DFT results

Compound & Symmetry & Case & Method & Remark & Trap level E_t − E_v (0/+) [eV] & Pressure coefficient of ε(+1/0) − E_V [meV/GPa] & ∂(E_CBM − ε(+1/0))/∂P [meV/GPa] \\
\hline
monoclinic hafnium oxide & P21/c & Li_i-C_O, global-minimum configuration found for each charge state & DFT-HSE06 & not checked against measurements & 2.65 & -17 & 17 \\